Crystal  Space group  Case  Theory  Remark  Surface energy γ [J m⁻²]  lab value
BaPdO3  C2/m  (010) surface, 5.6 Å film  r²SCAN+D3(BJ)  -  0.94  -
SrLa$_{2}$S$_{2}$F$_{4}$  #139  (100) facet, thickness t = 4.0 Å  r²SCAN+SOC  -  0.58  -
CaHOF  Pmn21  (100) surface, 5.3 Å film  DFT (PBEsol)  -  0.86  -
Nb$_{2}$IrPd  #123  (110) facet, thickness t = 6.0 Å  HSE06 hybrid DFT  doubtful: it includes the strain energy of another functional's geometry  2.42  -
WCu$_{4}$Al$_{3}$  #123  (110) facet, thickness t = 3.9 Å  DFT (PBEsol)  -  1.54  -
ordered Cd$_{0.8}$Zn$_{0.2}$S$_{0.8}$Se$_{0.2}$  #44  (010) facet, thickness t = 6.1 Å  r2SCAN meta-GGA  -  0.48  -
RuNi$_{4}$Al$_{5}$  #12  (100) facet, thickness t = 5.9 Å  DFT (PBEsol)  -  2.18  -
hexagonal YMn₆Ge₆ (yttrium manganese germanide)  P6/mmm  (101̄1) facet, 11.6 Å slab  DFT (PBEsol)  -  1.84  -
Mo2BC  Cmcm  (100) surface, 7.7 Å film  BEEF-vdW  doubtful: it includes the strain energy of another functional's geometry  3.16  -
MnAu$_{6}$Ag$_{2}$  #12  (100) facet, thickness t = 8.6 Å  PET-OMat-S (machine-learned potential)  -  0.90  -
Co5CuGa4  P4/mmm  (101) surface, 11.1 Å film  DFT (PBEsol)  -  2.46  -
BaSr$_{8}$Ca$_{4}$  #87  (100) facet, thickness t = 22.1 Å  HSE06 hybrid DFT  doubtful: it includes the strain energy of another functional's geometry  0.41  -
Pd$_{4}$Au$_{3}$Sn$_{2}$  #12  (010) facet, thickness t = 6.2 Å  r2SCAN meta-GGA  -  1.11  -
Zr$_{4}$TaN$_{4}$  #87  (001) facet, thickness t = 9.2 Å  HSE06 hybrid DFT  doubtful: it includes the strain energy of another functional's geometry  1.68  -
tetragonal double perovskite strontium zinc tungstate  -  (100) facet, thickness t = 5.5 Å  r2SCAN meta-GGA  -  1.00  -
Zr$_{6}$Zn$_{5}$In  #71  (001) facet, thickness t = 6.5 Å  DFT (PBEsol)  -  1.78  -
SrHN  #63  (010) facet, thickness t = 12.6 Å  r2SCAN meta-GGA  -  0.64  -
ZnTe  P42/mnm  (100) surface, 18.5 Å film  vdW-DF2  doubtful: it includes the strain energy of another functional's geometry  0.14  ZnTe (F-43m): surface energy 0.56 J/m² ((110) face, fracture energy, fracture experiments)
CaPtPdGa$_{2}$  #129  (100) facet, thickness t = 4.1 Å  DFT-LDA  doubtful: it includes the strain energy of another functional's geometry  1.29  -
Sn$_{2}$HgS$_{3}$  #139  (110) facet, thickness t = 11.5 Å  DFT-LDA  doubtful: it includes the strain energy of another functional's geometry  0.26  -
Cs$_{2}$NaVO$_{4}$  #11  (010) facet, thickness t = 6.1 Å  HSE06 hybrid DFT  -  0.24  -
Mn3B2  P4/mbm  (101) surface, 7.7 Å film  DFT (PBEsol)  -  3.51  -
Sc3Rh2Ag  P4/mmm  (110) surface, 9.0 Å film  DFT (PBEsol)  -  1.50  -
MgSc$_{2}$O  #160  (11-20) facet, thickness t = 9.6 Å  DFT-LDA  doubtful: it includes the strain energy of another functional's geometry  1.33  -